| Formula | Symmetry | Method | Formation energy [eV/atom] |
|---|---|---|---|
| tetragonal MgAl₂GeN₄ | I4̄2m | DFT (r2SCAN) | -1.1 |